Calculated properties

orthorhombic Ga$_5$Cu$_6$Sr$_3$ (Immm) by r²SCAN → 4d-projected local density of states at the Fermi level per eV per strontium atom 0.41, 3d-projected local density of states at the Fermi level per eV per copper atom 0.11, 4s-projected local density of states at the Fermi level per eV per gallium atom 0.047, 4p-projected local density of states at the Fermi level per eV per gallium atom 0.56
VRh2Cu (Pmmn) by r²SCAN → 3d-projected local density of states at the Fermi level per eV per vanadium atom 0.86, 4d-projected local density of states at the Fermi level per eV per rhodium atom 0.47, 3d-projected local density of states at the Fermi level per eV per copper atom 0.10
tetragonal InIrBaGe (P4/nmm) by r²SCAN → 5d-projected local density of states at the Fermi level per eV per barium atom 0.28, 5d-projected local density of states at the Fermi level per eV per iridium atom 0.12, 5s-projected local density of states at the Fermi level per eV per indium atom 0.055, 5p-projected local density of states at the Fermi level per eV per indium atom 0.42, 4s-projected local density of states at the Fermi level per eV per germanium atom 0.005, 4p-projected local density of states at the Fermi level per eV per germanium atom 0.092
tetragonal AlGaFe (I4mm) by r²SCAN → 3d-projected local density of states at the Fermi level per eV per iron atom 0.035, 4s-projected local density of states at the Fermi level per eV per gallium atom 0.003, 4p-projected local density of states at the Fermi level per eV per gallium atom 0.023, 3p-projected local density of states at the Fermi level per eV per aluminum atom 0.028
cubic Ag$_6$YCa (Pm$\bar{3}$) by r²SCAN → 3d-projected local density of states at the Fermi level per eV per calcium atom 0.98, 4d-projected local density of states at the Fermi level per eV per yttrium atom 1.28, 4d-projected local density of states at the Fermi level per eV per silver atom 0.037
hexagonal CuMgY (P$\bar{6}$2m) by r²SCAN → 4d-projected local density of states at the Fermi level per eV per yttrium atom 1.31, 3d-projected local density of states at the Fermi level per eV per copper atom 0.085
cubic AlRhCoMn (F$\bar{4}$3m) by r²SCAN → 3d-projected local density of states at the Fermi level per eV per manganese atom 0.29, 3d-projected local density of states at the Fermi level per eV per cobalt atom 0.37, 4d-projected local density of states at the Fermi level per eV per rhodium atom 0.28, 3p-projected local density of states at the Fermi level per eV per aluminum atom 0.19
Fe3NiP4 (Pm) by r²SCAN → 3d-projected local density of states at the Fermi level per eV per iron atom 0.41, 3d-projected local density of states at the Fermi level per eV per nickel atom 0.23, 3p-projected local density of states at the Fermi level per eV per phosphorus atom 0.11
TaFe2Ni (P4/mmm) by r²SCAN → 5d-projected local density of states at the Fermi level per eV per tantalum atom 0.27, 3d-projected local density of states at the Fermi level per eV per iron atom 0.60, 3d-projected local density of states at the Fermi level per eV per nickel atom 0.31
Ba2AuIn3Al4 (P-4m2) by r²SCAN → 5d-projected local density of states at the Fermi level per eV per barium atom 0.37, 5d-projected local density of states at the Fermi level per eV per gold atom 0.10, 5s-projected local density of states at the Fermi level per eV per indium atom 0.021, 5p-projected local density of states at the Fermi level per eV per indium atom 0.25, 3p-projected local density of states at the Fermi level per eV per aluminum atom 0.31
monoclinic Ba$_5$P (C2/m) by r²SCAN → 5d-projected local density of states at the Fermi level per eV per barium atom 0.66, 3p-projected local density of states at the Fermi level per eV per phosphorus atom 0.14
hexagonal Ir$_3$Mn (P6$_3$/mmc) by r²SCAN → 3d-projected local density of states at the Fermi level per eV per manganese atom 0.69, 5d-projected local density of states at the Fermi level per eV per iridium atom 0.94